[HSE06 with r²SCAN's spin-orbit shift] phosphorene on HgI2: theoretical bandgap of the bottom layer = 2.56 eV, theoretical bandgap of the top layer = 1.55 eV
[r²SCAN+rVV10 with HSE06 band edges] MoO3(100) [Pnma]/Bi2In4S9(001) [P2_1/m] heterojunction: valence band offset E_v(film) − E_v(substrate) = -2.67 eV, conduction band offset E_c(film) − E_c(substrate) = -1.77 eV
[r²SCAN+rVV10] P63mc CdSe(11-20) on F-43m BAs(110): ideal work of separation = 0.464 J m-2, shortest nearest-neighbor distance across the interface = 2.06 Å, interface dipole potential = -0.515 eV
[r²SCAN+rVV10] ScAl3(110) [Pm-3m] deposited on SrAgP(10-10) [P6_3/mmc]: shortest nearest-neighbor distance across the interface = 2.36 Å, interface dipole potential = 0.241 eV
[r²SCAN] MgPb/a-Al2O3 (remark: a learned potential made the glass; this method failed a lab check: effective work function on HfO₂): EWF = 3.46 eV
[r²SCAN+rVV10 with HSE06 band edges] ZnSnP2(100) [I-42d]/BaSnO3(100) [Pm-3m] heterojunction, coincidence cell 2: valence band offset E_v(film) − E_v(substrate) = 1.91 eV, conduction band offset E_c(film) − E_c(substrate) = 1.05 eV
[r²SCAN+rVV10] Hf2Si(101) [I4/mcm] deposited on WSe2(0001) [P6_3/mmc] (remark: this method failed a lab check: work of separation): ideal work of separation = 0.832 J m-2
[r²SCAN+rVV10] Cu2CdSnS4(001) [I-42m] deposited on GaAs(110) [F-43m], coincidence cell 2: ideal work of separation = 0.418 J m-2, shortest nearest-neighbor distance across the interface = 2.43 Å
[r²SCAN] RhTa/a-SiO2 (remark: a learned potential made the glass): EWF = 4.21 eV, vacuum WF of the gate electrode with the dielectric removed = 4.26 eV, unrelaxed W_sep = 1.35 J m-2
[r²SCAN+rVV10 with HSE06 band edges] OsAs2(010) [Pnnm]/CuInSe2(103) [I-42d] heterojunction: valence band offset E_v(film) − E_v(substrate) = -0.165 eV, conduction band offset E_c(film) − E_c(substrate) = 0.348 eV
[r²SCAN+rVV10 with HSE06 band edges] 2D heterostructure CaFI/SnS (remark: this method failed a lab check: barrier for holes): valence band offset E_v(bottom layer) − E_v(top layer) = 2.06 eV
[r²SCAN with HSE06 band edges] interface between In and Ga2AsP(110) (remark: this method failed a lab check: a barrier's change between two contacts on one III–V crystal; this method failed a lab check: a barrier's change between two nitrides or other such compounds on Si or Ge): electron injection barrier = 1.33 eV, hole injection barrier = 0.477 eV